Simulation summary

ordered InP$_{0.625}$As$_{0.375}$ (#156), Si on the P site (Si$_{P}$) (site 5 of 5), 1 in every 15 substituted | GAM (remark: doubtful: it includes the strain energy of another functional's geometry) | substitution energy E$_{sub}$: 1.61 eV